DFT results

With r2SCAN with half a core hole, we obtain for an O atom (of a hydroxyl; neighbours Zn at 1.94 Å (which has 4 O), In at 2.09 Å (5 O); H at 0.972 Å; 0.97 Å from the defect) at interstitial H (charge +1; as a hydroxyl; nearest metals In at 2.6 Å, Ga at 2.7 Å, Zn at 2.7 Å, Zn at 2.8 Å and Ga at 3.0 Å) in non-crystalline InGaZnO$_{4}$ (broadened by 1 eV, energy scale aligned to the experimental peak of ZnO) (remark: such values missed their lab check; a learned potential made the glass) an O K-edge onset energy (σ = 0.25 Mb) of 533.16 eV, a centroid energy of the O K-edge absorption spectrum between 528 and 548 eV of 540.15 eV, an O K-edge NEXAFS peak position (1st of 3) of 535.8 eV, an O K-edge absorption peak energy (2nd of 3 peaks) of 538.0 eV and an energy of the 3rd of 3 peaks in the O K-edge XAS spectrum of 541.2 eV.